Computed values

When the reaction AsH2C(CH3)3(g) → AsHC(CH3)3* + H* (dissociative adsorption; AsHC(CH3)3 goes to the Ga atom and H to the P atom) at two bonded surface atoms (bare Ga and bare P) on clean (110)-oriented GaP surface (1.25 nm² cell) is calculated with r2SCAN+rVV10, the length of the new As-Ga bond in the product is 2.45 Å and the length of the new H-P bond in the product is 1.42 Å.